Formula	Symmetry	Method	Shear modulus of elasticity [GPa]	Young's modulus [GPa]
tetragonal GdRu2Si2	I4/mmm	r2SCAN meta-GGA	87	219